compound	space group	case	theory	mean density of states in a window of roughly ±0.4 eV centred on E_F [states/eV per atom]
BaLaPt8B2	P6/mmm	neutral C interstitial, 36-atom cell	MS-B86bl	0.399
Y8BTe4S3	R-3m	-	optPBE-vdW	0.346